Simulation summary

MgMnS2(010) slab (Cm, no. 8), 7.3 Å thin film
functional: GGA-PBE
remark: not the ground state
largest on-site spin moment: 4.185 μ_B

AuPTeI (Pmc21)
functional: GGA-PBE
average nearest-neighbor distance around P (CN = 3): 2.471 angstrom

t-hafnium oxide(100) slab, 5.3 Å thin film
functional: r²SCAN
EA: 1.83 eV
experiment: HfO2 (phase not stated): electron affinity 2.7 eV

In2Ga4Se3Te2S, 2D sheet
functional: HSE06@PBE
remark: doubtful
ionization potential: 6.02 eV

Ge2SSe3 (C2), V substituting for Ge (next to 2 S and 2 Se), 1 in 12
functional: GGA-PBEsol
a: 8.042 angstrom
lattice parameter b: 9.599 angstrom
unit-cell parameter c: 8.029 angstrom
average nearest-neighbor distance at the 4-coordinate dopant site: 2.252 angstrom
volume change per atom: -0.614 %

alpha-silicon nitride, neutral silicon self-interstitial, 28 atoms per supercell
functional: GGA-PBEsol
maximum host-atom displacement: 0.294 angstrom

BiSbTe3 (R3m, no. 160), 2D sheet, 3L
functional: PBE0@PBE
calculated energy band gap: 0.96 eV

VNiSi (F-43m), neutral V interstitial, 24-atom cell, from the pure elements
functional: GGA-PBE
defect formation enthalpy ΔH_f: 0.39 eV

Y2ScAlO6 (P-6m2)
functional: WC
remark: doubtful: it includes the strain energy of another functional's geometry
ΔE_f: -3.57 eV/atom

orthorhombic platinum monogermanide(010) slab, 7.5 Å thin film
functional: optB88-vdW
electronic DOS in a window of about ±0.4 eV centered on the Fermi energy: 0.493 states/eV per atom

LaZnO2 (P4/mmm, no. 123)
functional: r²SCAN
average volume per atom: 13.9 Å3/atom

TiReGe (P31m, no. 157), neutral germanium-on-titanium antisite, 27 atoms per supercell
functional: rSCAN
electronic DOS in a window of about ±0.4 eV centered on the Fermi energy: 0.313 states/eV per atom

SiGe2N4(010) slab (P2_1/m, no. 11), 7.6 Å thin film
functional: PET-OMAD-S (machine-learned potential)
γ_surf: 2.30 J/m2

Pb2Bi2Te5 (Cm), (010) surface, 9.5 Å film
functional: HSE06@PBE
remark: doubtful: the step to a band edge, which was taken from another method's bands, may not hold here
ionization potential: 5.23 eV

gallium(II) sulfide (R3m, no. 160), 2D sheet, 3L
functional: DFT-LDA
ionization potential: 5.94 eV
experiment: GaS (P63/mmc): ionisation energy 6.5 eV

Ga3Al3PSb5 (P3m1, no. 156), neutral aluminum vacancy (site 1 of 3), 36 atoms per supercell
functional: PBE+D4
remark: doubtful
net spin magnetisation per cell: 0.274 μ_B
largest on-site spin moment: 0.049 μ_B

ordered Mg0.75Cd0.125Zn0.125O (P4/mmm, no. 123), neutral magnesium vacancy (site 1 of 3), 32-atom cell, μ_i = μ_i(pure element)
functional: GGA-PBE
defect formation enthalpy ΔH_f: 6.97 eV

ordered Sn0.5Ge1.5SiN4 (Pm, no. 6), neutral nitrogen vacancy (site 3 of 8), 42 atoms per supercell
functional: DFT-LDA
remark: doubtful: the moment doesn't fit the electron count, so bands are partly filled on this k-mesh
net spin magnetisation per cell: 0.551 μ_B
largest on-site spin moment: 0.069 μ_B

rock-salt zirconium nitride
functional: GGA-PBE
a: 4.594 angstrom
density: 7.210 g/cm^3
average nearest-neighbor distance: 2.297 angstrom
minimum distance between any two atoms: 2.297 angstrom
experiment: a = 4.56 Å (NaCl type), density 7.3 g/cm³ (rocksalt, X-ray density)

PdAl, thin (001)-oriented layer, thickness ≈ 7 Å, Pt substituted for the outermost Al
functional: WC
electronic DOS in a window of about ±0.2 eV centered on the Fermi energy: 0.429 states/eV per atom

FeCo2NiB2 (Cm, no. 8)
functional: GGA-PBEsol
a: 6.931 angstrom
lattice parameter b: 4.176 angstrom
unit-cell parameter c: 4.937 angstrom

ordered K0.25Na0.75H (Pm-3m, no. 221)
functional: GGA-PBE
K_0: 20 GPa

W3Se5S, Sb substituting for Se (site 2 of 3) in a sheet, 1 in 20
functional: BLYP
remark: doubtful
vacuum work function: 4.74 eV

Zn3Ti2Ge3 (C2/m), Li substituting for Zn (next to 6 Ge, 4 Ti and 2 Zn), 1 in 9
functional: GGA-PBEsol
electronic DOS in a window of about ±0.4 eV centered on the Fermi energy: 0.448 states/eV per atom

Ti3Ta3Al2C4 (P-3m1, no. 164), zirconium atom occupying a tantalum lattice site (6-fold site), sublattice concentration 1/12
functional: GGA-PBEsol
a: 3.087 angstrom
unit-cell parameter c: 18.64 angstrom
average nearest-neighbor distance at the 6-coordinate dopant site: 2.269 angstrom
volume change per atom: 0.713 %

Sn3PbS2Se2, 2D sheet
functional: DFT-LDA
remark: doubtful: it includes the strain energy of another functional's geometry
mixing energy relative to isostructural Sn2SSe and Pb2SSe sheets: 5.077 meV per atom

PtCdPb (P4/nmm), (100) surface, 7.1 Å film
functional: SevenNet-l3i5 (machine-learned potential)
γ_surf: 0.46 J/m2

ordered ZnS0.5Te0.5(11-20) slab (R3m, no. 160), 8.1 Å thin film
functional: GGA-PBEsol
γ_surf: 0.27 J/m2

copper, thin (110)-oriented layer, thickness ≈ 8 Å, Au substituted for the outermost Cu
functional: MS2
vacuum work function: 5.02 eV

Al5P3As2 (Imm2)
functional: HSE06@PBE
calculated energy band gap: 2.13 eV

Li7Sn2(110) slab (Cmmm, no. 65), 11.9 Å thin film
functional: RPBE
remark: doubtful
electronic DOS in a window of about ±0.2 eV centered on the Fermi energy: 0.354 states/eV per atom

MgZn2Te3(100) slab (Imm2, no. 44), 8.7 Å thin film
functional: HSE06@PBE
EA: 3.03 eV